First-principles data

When stibnite Sb2S3 (#62) is calculated with r²SCAN+rVV10 shifted to the HSE06 gap, the refractive index at 589 nm (along a) is 3.56, the refractive index at 589 nm (along b) is 4.53 and the refractive index at 589 nm (along c) is 4.36. As measured, it has a refractive index of 4.49 (stibnite, single crystal, at 589 nm, smaller of two measured principal indices) and a refractive index of 4.46 (stibnite, at 589.3 nm, 293 K).